compound; system; method; remark; result
amorphous HfSiO₄ network; reaction Si-O + CH3OH → Si-OCH3 + H-O of one molecule with one Si-O bond, at the top of the reaction barrier for one typical bond of 1.63 Å, first shell of 4 O around the attacked Si and 1 Si + 1 Hf around the departing O, whose bond angle is 137°; r2SCAN+rVV10; "a learned potential made the glass; other bonds change too; the highest of 2 saddles; the attacked bond doesn't fully break; a higher saddle may lie on the way"; "imaginary vibrational frequency with the remaining glass atoms frozen 129 1/cm; distance between the attacked Si and the leaving O 1.71 Å; separation between the Si under attack and the incoming molecule's O 2.79 Å; distance between the attacking molecule's oxygen and the transferring hydrogen 2.98 Å; distance of the transferred hydrogen atom from the leaving oxygen atom 1.01 Å"
amorphous SiOCN with 11 at.% H (Si₄₀O₄₀N₁₈C₁₀H₁₄ model); reaction Si-N + CH3OH → Si-OCH3 + H-N of one molecule with one Si-N bond, saddle point for a typical Si–N bond (1.74 Å), Si coordinated by 2 O and 2 N, leaving N coordinated by 3 Si, angles to the bond 107° and 124°; r2SCAN+rVV10; the glass is a bond-switching model; "imaginary vibrational frequency with the remaining glass atoms frozen 663 1/cm; distance between the attacked Si and the leaving N 1.97 Å; separation between the Si under attack and the incoming molecule's O 1.92 Å; distance between the attacking molecule's oxygen and the transferring hydrogen 1.21 Å; distance of the transferred hydrogen atom from the leaving nitrogen atom 1.23 Å"
amorphous Hf₂Si₂O₅N₂ network; reaction Si-N + H2 → Si-H + H-N of one molecule with one Si-N bond, saddle point for a typical Si–N bond (1.69 Å), Si coordinated by 2 O and 2 N, leaving N coordinated by 3 Si, angles to the bond 120° and 151°; r2SCAN+rVV10; "a learned potential made the glass; other bonds change too; the attacked bond doesn't fully break"; "imaginary vibrational frequency with the remaining glass atoms frozen 1235 1/cm; distance between the attacked Si and the leaving N 1.79 Å; Si(attacked)–H(attacking, from the molecule) distance 1.67 Å; distance of the transferred hydrogen from the incoming molecule's attacking hydrogen 1.15 Å; distance of the transferred hydrogen atom from the leaving nitrogen atom 1.21 Å"
a-SiOₓ (x = 1.75, Si₄₀O₇₀ model); reaction Si-O + HBr → Si-Br + H-O of one molecule with one Si-O bond, at a single Si–O bond (length 1.64 Å) picked for a low-lying product, the Si attacked having 4 O bonded and the O leaving having 2 Si, angled 128° to the bond, TS; r2SCAN+rVV10; "the glass is a bond-switching model; other bonds change too; a higher saddle may lie on the way"; "imaginary vibrational frequency with the remaining glass atoms frozen 607 1/cm; distance between the attacked Si and the leaving O 1.90 Å; separation between the Si under attack and the incoming molecule's Br 2.30 Å; distance between the attacking molecule's bromine and the transferring hydrogen 3.75 Å; distance of the transferred hydrogen atom from the leaving oxygen atom 1.46 Å"
amorphous Si₄O₅N₂ network; reaction Si-O + HBr → Si-Br + H-O of one molecule with one Si-O bond, transition state of the attack on Si with 2 O and 2 N neighbours, at one 1.62 Å bond chosen for a low-lying TS, the departing O joined to 2 Si at 132° to the bond; r2SCAN+rVV10; "a learned potential made the glass; the attacked bond doesn't fully break"; "imaginary vibrational frequency with the remaining glass atoms frozen 32 1/cm; distance between the attacked Si and the leaving O 1.78 Å; separation between the Si under attack and the incoming molecule's Br 2.64 Å; distance between the attacking molecule's bromine and the transferring hydrogen 2.04 Å; distance of the transferred hydrogen atom from the leaving oxygen atom 1.03 Å"
amorphous SrTiO₃ network; reaction Sr-O + NH3 → Sr-NH2 + H-O of one molecule with one Sr-O bond, at one 2.79 Å bond picked as typical, with the attacked Sr bonded to 8 O, and the leaving O to 3 Ti and 2 Sr at angles of 75°, 83°, 88° and 161° to the bond, at the transition state; r2SCAN+rVV10; "a learned potential made the glass; other bonds change too; the attacked bond doesn't fully break"; "imaginary vibrational frequency with the remaining glass atoms frozen 687 1/cm; distance between the attacked Sr and the leaving O 2.81 Å; separation between the Sr under attack and the incoming molecule's N 3.00 Å; distance between the attacking molecule's nitrogen and the transferring hydrogen 1.31 Å; distance of the transferred hydrogen atom from the leaving oxygen atom 1.17 Å"
carbon-doped oxide (SiCOH) with one CH3 for every three Si (amorphous Si₃₀C₁₀O₅₅H₃₀ model); reaction Si-O + CH3OH → Si-OCH3 + H-O of one molecule with one Si-O bond, transition state for one 1.63 Å Si–O bond chosen for a low TS energy, attacked Si bonded to 4 O, leaving O bonded to 2 Si with a bond angle of 126°; r2SCAN+rVV10; the glass is a bond-switching model; "imaginary vibrational frequency with the remaining glass atoms frozen 794 1/cm; distance between the attacked Si and the leaving O 1.99 Å; separation between the Si under attack and the incoming molecule's O 1.75 Å; distance between the attacking molecule's oxygen and the transferring hydrogen 1.14 Å; distance of the transferred hydrogen atom from the leaving oxygen atom 1.28 Å"
amorphous GeSe₂ network; reaction Ge-Se + NH3 → Ge-NH2 + H-Se of one molecule with one Ge-Se bond, transition state for one 2.37 Å Ge–Se bond chosen for a low TS energy, attacked Ge bonded to 4 Se, leaving Se bonded to 2 Ge with a bond angle of 101°; r2SCAN+rVV10; "a learned potential made the glass; a higher saddle may lie on the way"; "imaginary vibrational frequency with the remaining glass atoms frozen 113 1/cm; distance between the attacked Ge and the leaving Se 4.01 Å; separation between the Ge under attack and the incoming molecule's N 1.82 Å; distance between the attacking molecule's nitrogen and the transferring hydrogen 2.82 Å; distance of the transferred hydrogen atom from the leaving selenium atom 1.48 Å"
a-SiC:H with 42 at.% H (modeled as Si₄₀C₄₄H₆₀); reaction Si-CH3 + HBr → Si-Br + CH4 of one molecule with one Si-CH3 bond, at one 1.87 Å bond picked for a low transition state, with the attacked Si bonded to 1 H and 3 C, and the leaving C to 3 H and 1 Si at angles of 107°, 112° and 114° to the bond, at the transition state; r2SCAN+rVV10; "the glass is a bond-switching model; a higher saddle may lie on the way"; "imaginary vibrational frequency with the remaining glass atoms frozen 121 1/cm; distance between the attacked Si and the leaving C 2.16 Å; separation between the Si under attack and the incoming molecule's Br 3.27 Å; distance between the attacking molecule's bromine and the transferring hydrogen 1.96 Å; distance of the transferred hydrogen atom from the leaving carbon atom 1.21 Å"